DFT results

crystal  symmetry  case  functional  remark  result
Bi3Ca4SbO14  C2/m, no. 12  -  DFT (r2SCAN)  -  energy of mixing from Ca2Bi2O7 and Ca2Sb2O7 in the Imma structure 9.877 meV/atom
(100)-oriented Ni6SiS2 surface  I4mm, no. 107  3.5 Å film  r2SCAN+rVV10  -  surface energy 1.64 J/m²
Sn4TiS8Se2  C2/m, no. 12  -  PET-OMAD-S+D3(BJ) (machine-learned potential)  -  energy of formation -0.68 eV per atom
Ga2Rh5Ge  Pbam, no. 55  -  DFT (PBEsol)  -  density of states within about 0.4 eV of the Fermi level 0.553 states/eV per atom
Al5Cu7Zr  C2, no. 5  neutral Cu vacancy (site 1 of 3), 26-atom cell, from the pure elements  DFT (PBEsol)  -  defect formation energy 1.68 eV
Cd3Se2Te  Imm2, no. 44  S dopant on a Se site, 1 in 10  DFT (PBEsol)  -  substitution energy -0.09 eV
(100)-oriented CuPd6As surface  I4/mmm, no. 139  8.1 Å film  hybrid DFT (HSE06)  -  calculated band gap 0.00 eV
Cr2LaGe2C  P4/mmm, no. 123  -  DFT (r2SCAN)  -  density of states within about 0.4 eV of the Fermi level 0.521 states/eV per atom; spin polarisation near the Fermi level 0.38 %; largest spin moment on one atom 1.822 μB
(100)-oriented AgPdO2 surface  C2/m, no. 12  17.2 Å film  DFT (r2SCAN)  -  surface energy 1.04 J/m²
TiSn2O4  P42/mbc, no. 135  Ge dopant on a Ti site, 1 in 4  r2SCAN+rVV10  -  substitution energy 4.79 eV
Ga2Au2Sb  P63/mmc, no. 194  neutral Au-on-Sb antisite, 30-atom cell  HISS  -  density of states within about 0.4 eV of the Fermi level 0.291 states/eV per atom
(001)-oriented AgPtSc surface  P4/nmm, no. 129  8.7 Å film  TM  -  work function 4.64 eV
Ga2Ni3IrMn2  P-4m2, no. 115  -  DFT (PBEsol)  -  lattice constant a 3.824 Å; lattice constant c 6.650 Å
HgPd5P  P4/mmm, no. 123  Zn dopant on a Hg site, 1 in 4  vdW-DF3-opt1  -  substitution energy -0.64 eV
AlTa2C MAX phase  P63/mmc, no. 194  Co dopant on a Ta site, 1 in 16  optB86b-vdW  doubtful: it includes the strain energy of another functional's geometry  substitution energy 2.07 eV
Pd7Pt5  Cm, no. 8  neutral Pd vacancy (site 2 of 7), 36-atom cell, Pd-rich  DFT (PBEsol)  -  defect formation energy 1.29 eV